1. Na4LiBi5 (P4/mmm): r2SCAN+rVV10 interband ε2 (0.5 eV) 23, interband ε2 (0.75 eV) 5.2, interband ε2 (1 eV) 1.5, interband ε2 (1.25 eV) 1.6, interband ε2 (1.5 eV) 0.72, interband ε2 (2 eV) 0.49
2. ScCoPt<sub>2</sub> (P4/mmm, No. 123): r²SCAN interband ε2 (3 eV) 21, interband ε2 (5 eV) 8.7
3. TaPt<sub>12</sub>Al<sub>3</sub> (P4/mmm, No. 123): r²SCAN interband ε2 (0.5 eV) 29, interband ε2 (0.75 eV) 26, interband ε2 (1 eV) 25, interband ε2 (1.25 eV) 27, interband ε2 (1.5 eV) 31, interband ε2 (2 eV) 37
4. Ag2TeS (C2): r²SCAN interband ε2 (0.5 eV) 51, interband ε2 (0.75 eV) 16, interband ε2 (1 eV) 12, interband ε2 (1.25 eV) 16, interband ε2 (1.5 eV) 12, interband ε2 (2 eV) 11
5. Ca<sub>2</sub>PdPt<sub>3</sub>Zn<sub>4</sub> (P-4m2, No. 115): r²SCAN interband ε2 (3 eV) 9.0, interband ε2 (5 eV) 4.4
6. Ho4Ni2InGe4 (C2/m): r²SCAN interband ε2 (3 eV) 15, interband ε2 (5 eV) 9.3
7. CaRuGa<sub>4</sub> (Pmma, No. 51): r²SCAN interband ε2 (0.5 eV) 46, interband ε2 (0.75 eV) 23, interband ε2 (1 eV) 16, interband ε2 (1.25 eV) 17, interband ε2 (1.5 eV) 18, interband ε2 (2 eV) 19
8. TaMoTe<sub>4</sub> (Pmn2<sub>1</sub>, No. 31): r2SCAN+rVV10 interband ε2 (3 eV) 13, interband ε2 (5 eV) 12
9. NbNi<sub>6</sub>In (P4/mmm, No. 123): r²SCAN interband ε2 (0.5 eV) 11, interband ε2 (0.75 eV) 56, interband ε2 (1 eV) 77, interband ε2 (1.25 eV) 58, interband ε2 (1.5 eV) 61, interband ε2 (2 eV) 26
10. MgHfTi (Cmcm): r²SCAN interband ε2 (0.5 eV) 37, interband ε2 (0.75 eV) 38, interband ε2 (1 eV) 37, interband ε2 (1.25 eV) 37, interband ε2 (1.5 eV) 41, interband ε2 (2 eV) 30
11. YPdPt<sub>2</sub>Si<sub>2</sub> (P-3m1, No. 164): r²SCAN interband ε2 (3 eV) 8.6, interband ε2 (5 eV) 10
12. Hf<sub>2</sub>Pt<sub>9</sub>Ga (P4/mmm, No. 123): r²SCAN interband ε2 (3 eV) 24, interband ε2 (5 eV) 11
13. LaZn<sub>2</sub>Ga<sub>2</sub> (I4/mmm, No. 139): r²SCAN interband ε2 (3 eV) 18, interband ε2 (5 eV) 8.1
14. Ca<sub>2</sub>Ir<sub>2</sub>Si (C2/c, No. 15): r²SCAN interband ε2 (0.5 eV) 20, interband ε2 (0.75 eV) 29, interband ε2 (1 eV) 31, interband ε2 (1.25 eV) 19, interband ε2 (1.5 eV) 18, interband ε2 (2 eV) 13
15. Sc3Au2Al3 (P-62m): r²SCAN interband ε2 (3 eV) 10, interband ε2 (5 eV) 8.1
16. Mg<sub>3</sub>In<sub>3</sub>Sn (P6<sub>3</sub>/m, No. 176): r²SCAN interband ε2 (3 eV) 4.1, interband ε2 (5 eV) 1.0
17. HgBiSb (P2<sub>1</sub>/m, No. 11): r2SCAN+rVV10 interband ε2 (0.5 eV) 0.57, interband ε2 (0.75 eV) 1.8, interband ε2 (1 eV) 8.7, interband ε2 (1.25 eV) 11, interband ε2 (1.5 eV) 15, interband ε2 (2 eV) 21
18. Ta<sub>2</sub>W<sub>3</sub>Mo<sub>2</sub> (R-3m, No. 166): r²SCAN interband ε2 (3 eV) 21, interband ε2 (5 eV) 21
19. Rb<sub>3</sub>Cd<sub>4</sub>F<sub>12</sub> (Im-3m, No. 229): r²SCAN interband ε2 (3 eV) 0.00, interband ε2 (5 eV) 0.00
20. SrCu<sub>2</sub>GaSe<sub>4</sub> (I-42m, No. 121): r²SCAN interband ε2 (3 eV) 7.1, interband ε2 (5 eV) 6.2
21. YIr<sub>4</sub>Ga<sub>6</sub> (P-6m2, No. 187): r²SCAN interband ε2 (0.5 eV) 69, interband ε2 (0.75 eV) 68, interband ε2 (1 eV) 40, interband ε2 (1.25 eV) 30, interband ε2 (1.5 eV) 23, interband ε2 (2 eV) 20
22. MnCu<sub>4</sub> (I4/m, No. 87): r²SCAN interband ε2 (0.5 eV) 7.9, interband ε2 (0.75 eV) 5.7, interband ε2 (1 eV) 8.2, interband ε2 (1.25 eV) 13, interband ε2 (1.5 eV) 16, interband ε2 (2 eV) 15
23. ordered W<sub>0.75</sub>Mo<sub>0.25</sub> (P4/mmm, No. 123): r²SCAN interband ε2 (3 eV) 23, interband ε2 (5 eV) 23
24. Y<sub>2</sub>Ir<sub>2</sub>In<sub>3</sub> (C2/m, No. 12): r²SCAN interband ε2 (3 eV) 15, interband ε2 (5 eV) 8.3